With optB86b-vdW, we obtain for SnAuPdSc [F-43m] a density of states within about 0.2 eV of the Fermi level of 0.418 states/eV per atom and a mean Fermi velocity of 6.463 10⁵ m/s.
Calculations on AlZnAgSc [F-43m] (same cell size and shape as ScCuZnAl) with DFT-r2SCAN yield a density of states within about 0.2 eV of the Fermi level of 0.264 states/eV per atom, a mean Fermi velocity of 8.730 10⁵ m/s, a Drude plasma energy (mean over directions) of 5.906 eV and a resistivity times mean free path, ρλ (mean over directions) of 12.22 10⁻¹⁶ Ω m².